According to LAK on r2SCAN geometries, zinc-blende SiC (3C, F-43m) containing 7.6×10²⁰ Tl atoms/cm³ in place of 1.56% of the C atoms (periodic array of neutral dopants, at the undoped r2SCAN lattice, no spin-orbit coupling) (remark: not checked against measurements) has a calculated average minority-spin Tl p-level energy in the gap above the valence-band edge of 1.89 eV, a calculated bottom of the minority-spin Tl p level in the gap above the valence band edge of 1.54 eV, a calculated upper edge of the minority-spin thallium p level in the band gap above the valence-band maximum of 2.19 eV, a fractional occupation of the minority-spin Tl p level within the gap of 66 % and a fraction on the thallium atom of the minority-spin Tl p level in the gap of 31 %.